DFT results

At the rev-vdW-DF2 level, the surface step RuCl2(CO)3* + Si* → RuCl(CO)3* + SiCl* on the (0001) face of ruthenium (remark: this method missed its lab check; only an estimate, as no saddle converged; further bonds break past the saddle) shows an Ea relative to separately adsorbed reactants of 0.56 eV.
According to HSE06 on r2SCAN geometries, the nearest metal to an H on metal at interstitial H (charge -1) in amorphous In-Ga-Zn oxide (In:Ga:Zn = 2:2:1) (remark: such values missed their lab check; a learned potential made the glass; some sites include a lasting rearrangement of the glass; most sites probably have a lower form) has a ⁶⁷Zn QCC magnitude (C_Q), avg. of 7 sites where the metal is Zn of 22.6 MHz, a 7-site minimum of the magnitude of C_Q = eQV_zz/h for Zn-67 where the atom in question is Zn of 11.1 MHz, a 7-site maximum of the magnitude of C_Q = eQV_zz/h for Zn-67 where the atom in question is Zn of 54.5 MHz, a 1σ width of the distribution of zinc-67 quadrupolar coupling (C_Q) magnitudes over 7 Zn sites of 15.2 MHz, an average absolute value of e²qQ/h (C_Q) for ⁷¹Ga at 10 such sites occupied by gallium of 18.7 MHz and a minimum absolute ⁷¹Ga quadrupolar coupling constant C_Q among 10 sites where that atom is Ga of 11.3 MHz.